ReCs₂FBr₅(100) surface (I4mm) (3.7 Å thick) was studied in HISS (remark: not the ground state), where its magnetic moment per atom equals 0.33 μB per atom.
A sheet of HMnCl₃ (P1̄) (1-layer-thick film) was studied in r2SCAN (remark: not the ground state), where its magnetic moment per atom equals 1.00 μB per atom.
Within PBEsol+SOC, BiUTe(100) surface (P4/nmm) (4.3 Å thick) is found to have a magnetic moment per atom of 0.86 μB per atom.
Within GAM, VRb₂Se₅ (C2) (remark: not the ground state) is found to have a magnetic moment per atom of 0.12 μB per atom.